{"compound": "gas-phase reaction Hf(iPr)(NMe2)3 → Hf(NMe2)3 + iPr", "method": "CCSD(T)//PBE0-D3(BJ)", "remark": "not checked against measurements", "BDE at 298 K [kJ/mol]": 294.0}
{"compound": "a-InGaZnO4 at a low density of 5.53 g/cm³", "system": "O atom (bonded to 1 In, 2 Ga and 1 Zn at 1.87 to 2.40 Å), defect-free, quenched sample 8", "method": "LAK on r²SCAN geometries", "remark": "such values missed their lab check; a learned potential made the glass", "C_Q (e²qQ/h) of ¹⁷O [MHz]": 3.21}